compound & symmetry & case & functional & electron work function [eV] \\
\hline
AlCu$_5$ (10$\bar{1}$0) & P$\bar{6}$2m & 3.8 Å film & vdW-DF3-opt2 & 4.56 \\